Within r2SCAN meta-GGA, monoclinic Ca6LaZn2 in C2/m is found to have an elastic stiffness constant C44 of 13.1 GPa, an elastic stiffness constant C55 of 6.4 GPa, an elastic stiffness constant C66 of 16.9 GPa, an elastic stiffness constant C15 of -1.4 GPa, an elastic stiffness constant C25 of -1.6 GPa and an elastic stiffness constant C35 of 1.0 GPa. CdMnS2 in P3m1 was studied in r2SCAN shifted to the HSE06 gap, where its direct-transition absorption onset at α = 1 × 10⁴ cm⁻¹ equals 2.90 eV, its calculated absorption onset relative to the band gap equals 0.06 eV, its direct-transition absorption onset at α = 10 × 10⁴ cm⁻¹ equals 3.66 eV, its direct absorption coefficient at 589 nm equals 0.00 per μm and its ideal solar cell efficiency for a 0.5 μm thick absorber with direct absorption only equals 5.6 %.